Calculated properties

Kr (Im-3m) by rMS-RPBEl => electron effective mass 0.56 electron masses; vs measured: Kr (solid, Fm-3m): electron mass 0.5 m_e (from Wannier series of methyl iodide impurity, impurity absorption spectra)
PtAl4Ga (P4/mmm) by LDA => calculated band gap 0.00 eV
Hf3O2Sn (C2/m) by PBEsol => volume 15.5 Å³ per atom
BaGe2PdRh (F222), at p = 1 GPa by PBEsol => calculated band gap 0.00 eV
As4Ba3Cu2Mg2 (P-3m1) by r2SCAN => formation energy -1.02 eV per atom
Ni3SbI3 (Pm), on the lattice of Zn3SbI3 by HSE12 (remark: doubtful) => largest spin moment on one atom 1.563 μB
MoSeTe3V (P3m1) by rVV10 => lattice constant a 3.560 Å, lattice constant c 27.50 Å, density 6.698 g/cm³, mean distance to the nearest neighbour 2.683 Å
CoFeSn (P63/mmc) by PBEsol+SOC => density of states within about 0.2 eV of the Fermi level 1.195 states/eV per atom, largest spin moment on one atom 2.506 μB, largest orbital moment on one atom, in size 0.077 μB
Ag6GaZn (P4/mmm) by HSE06 => bulk modulus 88 GPa
PbS3Se2Zn4 (Imm2) by r2SCAN => formation energy -0.79 eV per atom
ordered Zr0.5Ti0.5Ir2Cu (P4/mmm), +2% (100) biaxial strain by PBEsol => density of states within about 0.4 eV of the Fermi level 0.716 states/eV per atom, energy relative to the unstrained cell 10.68 meV/atom, mean in-plane stress, positive in tension 6.272 GPa
Pd6TaZn (P4/mmm) by r2SCAN => density of states within about 0.2 eV of the Fermi level 0.359 states/eV per atom
AgAlCd2Se4 (P1), ordered, space group P1, 50% unlike pairs by PET-OMat-S (machine-learned potential) => energy relative to the Cm order -1.517 meV/atom
PtSe2Te2V, 2D sheet, at the lattice parameters of TaPtSe2Te2 by PBEsol (remark: doubtful) => work function 4.45 eV
Ca2F7K3 (I4/mmm) by r2SCAN => formation energy -3.57 eV per atom
LaScH2ClI3 (P3m1) by r2SCAN+D3(BJ) => volume 25.1 Å³ per atom
Ni2TaW3 (Cmmm) by optPBE-vdW => density of states within about 0.2 eV of the Fermi level 0.697 states/eV per atom
Lu3Sb4Sc (Pm-3m), uniaxial [111] strain of +3% by r2SCAN => volume 27.7 Å³ per atom
Mg2PbSe2Te (Immm), uniaxial [001] strain of +2.25% by r2SCAN => electron effective mass 0.32 electron masses
KTlZn2P2 (P-3m1) by SevenNet-l3i5 (machine-learned potential) => formation energy -0.31 eV per atom
C10H4Bi2S2 (P21/c), +2% (001) biaxial strain by SG4 => density of states within about 0.4 eV of the Fermi level 0.101 states/eV per atom
TiGeSe (P4/nmm) by HSE06 => calculated band gap 0.00 eV
O3SSi2 (Cc), ordered, space group P1, 54% unlike pairs by HSE06 => volume 16.2 Å³ per atom
ordered Mg0.25Cd0.25Hg0.5S (R3m) by PBEsol => formation energy -0.59 eV per atom